First-principles data

Formula, Space group, Theory, Conduction-band effective mass [m₀]
AlInB3N5, "Cm, no. 8", DFT (PBEsol), 0.49
Pb2TiSnO6, "Fm-3m, no. 225", DFT (LDA), 0.29
K3NaSe2, "P-4m2, no. 115", DFT (PBE), 0.31
Li6CdBr8, "Fm-3m, no. 225", r2SCAN+D3(BJ), 0.39